Computed values

## Mn5Si [P4/mmm]
r2SCAN meta-GGA results
remark: doubtful: it relaxed to a cell whose proportions differ from the given one's by over 8%
min. optical phonon freq. at Γ (imag. as negative): 125.8 1/cm

## RuPtP [F-43m]
PET-MAD-S 1.6 (machine-learned potential) results
bulk modulus K: 240 GPa

## Ga7N2P3As2 [P1], neutral N interstitial, 28-atom cell, from the pure elements
DFT-LDA results
remark: doubtful: it includes the strain energy of another functional's geometry
ΔEf: 1.6 eV

## Zr5GaSn3 [P6_3/mcm], Ta substituting for Zr (TaZr) (8-fold site), on 1 of 20 sublattice sites
r2SCAN+SOC results
substitution energy E_sub: 1.0 eV